{"compound": "amorphous Si0.64Sr0.29Al0.07O1.675", "method": "r2SCAN+rVV10", "remark": "a learned potential made the glass; this method failed its lab check; its conductivities tend to be low", "Allen–Feldman thermal conductivity κAF at 300 K [W/(m·K)]": 0.705, "Dth at 300 K [mm²/s]": 0.382}
{"compound": "amorphous In52Si28W20 oxide", "method": "r2SCAN+rVV10", "remark": "a learned potential made the glass; this method failed its lab check; its conductivities tend to be low", "Allen–Feldman thermal conductivity κAF at 300 K [W/(m·K)]": 0.573, "Dth at 300 K [mm²/s]": 0.265}
{"compound": "amorphous Al0.95Hf0.05O1.525", "method": "r2SCAN+rVV10", "remark": "a learned potential made the glass; this method failed its lab check; its conductivities tend to be low", "Allen–Feldman thermal conductivity κAF at 300 K [W/(m·K)]": 1.46, "Dth at 300 K [mm²/s]": 0.583}
{"compound": "amorphous Si0.09C0.84O0.07 (density 2.307 g/cm³)", "method": "r2SCAN+rVV10", "remark": "a learned potential made the glass; this method failed its lab check; its conductivities tend to be low", "Allen–Feldman thermal conductivity κAF at 300 K [W/(m·K)]": 1.47, "Dth at 300 K [mm²/s]": 0.826}
{"compound": "amorphous Si0.5Bi0.39Hf0.11O1.805", "method": "r2SCAN+rVV10", "remark": "a learned potential made the glass; this method failed its lab check; its conductivities tend to be low", "Allen–Feldman thermal conductivity κAF at 300 K [W/(m·K)]": 0.511, "Dth at 300 K [mm²/s]": 0.258}
{"compound": "amorphous Hf59La24Al17 oxide", "method": "r2SCAN+rVV10", "remark": "a learned potential made the glass; this method failed its lab check; its conductivities tend to be low", "Allen–Feldman thermal conductivity κAF at 300 K [W/(m·K)]": 0.783, "Dth at 300 K [mm²/s]": 0.329}
{"compound": "amorphous Al73Si16Ti11 oxide", "method": "r2SCAN+rVV10", "remark": "a learned potential made the glass; this method failed its lab check; its conductivities tend to be low", "Allen–Feldman thermal conductivity κAF at 300 K [W/(m·K)]": 1.27, "Dth at 300 K [mm²/s]": 0.544}
{"compound": "amorphous Ga0.1Si0.28Se0.62", "method": "r2SCAN+rVV10", "remark": "a learned potential made the glass; this method failed its lab check; its conductivities tend to be low", "Allen–Feldman thermal conductivity κAF at 300 K [W/(m·K)]": 0.174, "Dth at 300 K [mm²/s]": 0.137}
{"compound": "amorphous Sn0.13As0.16Se0.71", "method": "r2SCAN+rVV10", "remark": "a learned potential made the glass; this method failed its lab check; its conductivities tend to be low", "Allen–Feldman thermal conductivity κAF at 300 K [W/(m·K)]": 0.146, "Dth at 300 K [mm²/s]": 0.111}
{"compound": "amorphous Zn0.51Si0.3W0.19O1.68", "method": "r2SCAN+rVV10", "remark": "a learned potential made the glass; this method failed its lab check; its conductivities tend to be low", "Allen–Feldman thermal conductivity κAF at 300 K [W/(m·K)]": 0.561, "Dth at 300 K [mm²/s]": 0.258}
{"compound": "amorphous Si0.61La0.3B0.09O1.805", "method": "r2SCAN+rVV10", "remark": "a learned potential made the glass; this method failed its lab check; its conductivities tend to be low", "Allen–Feldman thermal conductivity κAF at 300 K [W/(m·K)]": 0.640, "Dth at 300 K [mm²/s]": 0.336}
{"compound": "amorphous Hf0.59Nb0.23Al0.18O2.025", "method": "r2SCAN+rVV10", "remark": "a learned potential made the glass; this method failed its lab check; its conductivities tend to be low", "Allen–Feldman thermal conductivity κAF at 300 K [W/(m·K)]": 0.853, "Dth at 300 K [mm²/s]": 0.337}
{"compound": "amorphous Si64C36 at 2.618 g/cm³", "method": "r2SCAN+rVV10", "remark": "a learned potential made the glass; this method failed its lab check; its conductivities tend to be low", "Allen–Feldman thermal conductivity κAF at 300 K [W/(m·K)]": 0.947, "Dth at 300 K [mm²/s]": 0.483}
{"compound": "amorphous SiBaOxNy (Si:Ba = 95:5, O:N = 81:19)", "method": "r2SCAN+rVV10", "remark": "a learned potential made the glass; this method failed its lab check; its conductivities tend to be low", "Allen–Feldman thermal conductivity κAF at 300 K [W/(m·K)]": 0.851, "Dth at 300 K [mm²/s]": 0.494}
{"compound": "amorphous Si-C-N-H (21 at.% C, 15 at.% N and 13 at.% H, balance Si, density 2.253 g/cm³)", "method": "r2SCAN+rVV10", "remark": "a learned potential made the glass; this method failed its lab check; its conductivities tend to be low", "Allen–Feldman thermal conductivity κAF at 300 K [W/(m·K)]": 0.770, "Dth at 300 K [mm²/s]": 0.442}
{"compound": "amorphous B46H38N16 at 1.966 g/cm³", "method": "r2SCAN+rVV10", "remark": "a learned potential made the glass; this method failed its lab check; its conductivities tend to be low", "Allen–Feldman thermal conductivity κAF at 300 K [W/(m·K)]": 1.06, "Dth at 300 K [mm²/s]": 0.471}
{"compound": "amorphous Ge0.5Ta0.5O2.25", "method": "r2SCAN+rVV10", "remark": "a learned potential made the glass; this method failed its lab check; its conductivities tend to be low", "Allen–Feldman thermal conductivity κAF at 300 K [W/(m·K)]": 0.610, "Dth at 300 K [mm²/s]": 0.293}
{"compound": "amorphous In0.08Ge0.09As0.1Te0.73", "method": "r2SCAN+rVV10", "remark": "a learned potential made the glass; this method failed its lab check; its conductivities tend to be low", "Allen–Feldman thermal conductivity κAF at 300 K [W/(m·K)]": 0.129, "Dth at 300 K [mm²/s]": 0.112}
{"compound": "hafnium lanthanum tantalum oxide glass (La/(Hf+La+Ta) = 0.3, Ta/(Hf+La+Ta) = 0.08)", "method": "r2SCAN+rVV10", "remark": "a learned potential made the glass; this method failed its lab check; its conductivities tend to be low", "Allen–Feldman thermal conductivity κAF at 300 K [W/(m·K)]": 0.764, "Dth at 300 K [mm²/s]": 0.325}
{"compound": "amorphous La0.56Al0.33Zr0.11O1.555", "method": "r2SCAN+rVV10", "remark": "a learned potential made the glass; this method failed its lab check; its conductivities tend to be low", "Allen–Feldman thermal conductivity κAF at 300 K [W/(m·K)]": 0.770, "Dth at 300 K [mm²/s]": 0.357}
{"compound": "amorphous Zr0.39La0.22Si0.2Y0.19O1.795", "method": "r2SCAN+rVV10", "remark": "a learned potential made the glass; this method failed its lab check; its conductivities tend to be low", "Allen–Feldman thermal conductivity κAF at 300 K [W/(m·K)]": 0.806, "Dth at 300 K [mm²/s]": 0.353}
{"compound": "amorphous Sn0.15Se0.85", "method": "r2SCAN+rVV10", "remark": "a learned potential made the glass; this method failed its lab check; its conductivities tend to be low", "Allen–Feldman thermal conductivity κAF at 300 K [W/(m·K)]": 0.128, "Dth at 300 K [mm²/s]": 0.101}
{"compound": "amorphous Ge0.38Se0.34S0.28", "method": "r2SCAN+rVV10", "remark": "a learned potential made the glass; this method failed its lab check; its conductivities tend to be low", "Allen–Feldman thermal conductivity κAF at 300 K [W/(m·K)]": 0.182, "Dth at 300 K [mm²/s]": 0.133}
{"compound": "amorphous Sn0.61In0.39O1.8", "method": "r2SCAN+rVV10", "remark": "a learned potential made the glass; this method failed its lab check; its conductivities tend to be low", "Allen–Feldman thermal conductivity κAF at 300 K [W/(m·K)]": 0.808, "Dth at 300 K [mm²/s]": 0.325}